Calculated properties

Within r²SCAN+D3(BJ), a sheet of PoBiBr [P3m1] (1 layer) is found to have a cleaving energy of 0.33 J/m^2.
The neutral point defect F(i) in triclinic GeBiTe3 [No. 2] (30-atom supercell) was studied in LDA, where its average DOS within approximately ±0.4 eV of the Fermi level equals 0.454 states/eV per atom.
A (1 0 0) slab of monoclinic GeSi2 [No. 11] (slab thickness 11.0 Å, H-passivated) was studied in r²SCAN, where its surface energy referenced to the bulk and molecular H2 equals 0.642 J/m^2.
Tl substituting for In in TaRu2In [P4/mmm] (1 in 8) was studied in PBEsol, where its theoretical ε(lowest unoccupied) − ε(highest occupied) equals 0.000 eV.
The neutral point defect Zn(Cd) (site 2 of 2) in tetragonal MgCd2ZnS4 [No. 82] (32-atom host supercell, chemical potentials taken from the elemental phases) was studied in N12, where its defect formation energy equals -0.26 eV.
Mo4GaGeC2 [P-6m2] was studied in r²SCAN, where its average DOS within approximately ±0.4 eV of the Fermi level equals 0.547 states/eV per atom.
The point defect O(S) in monoclinic RaS2 [No. 15] (1 out of 16) was studied in PBEsol, where its theoretical largest energy gap near the Fermi level equals 1.463 eV and its theoretical ε(lowest unoccupied) − ε(highest occupied) equals 1.463 eV.
Within r²SCAN, a (0 1 0) slab of monoclinic SrZn2F6 [No. 12] (8.0 Å thin film) is found to have a surface energy per unit area of 0.49 J/m^2.
Within HSE06, Sb substituting for Se (4-fold site) in Rb2ThAg2Se4 [C2/m] (25% Sb) is found to have a theoretical ε(lowest unoccupied) − ε(highest occupied) of 0.000 eV.
An ultrathin sheet of rhombohedral ZnTe [No. 166] (2L) was studied in rVV10, where its cleaving energy equals 0.37 J/m^2.
A (1 0 0) slab of tetragonal Sr2Pd4P3 [No. 119] (6.3 Å thin film) was studied in PET-OMat-S (machine-learned potential), where its surface energy per unit area equals 0.96 J/m^2.
The neutral point defect V(Te) (site 2 of 7) in monoclinic HfZr3SeTe7 [No. 6] (24-atom host supercell, chemical potentials taken from the elemental phases) was studied in r²SCAN+SOC (remark: doubtful: it includes the strain energy of another functional's geometry), where its defect formation energy equals 3.14 eV.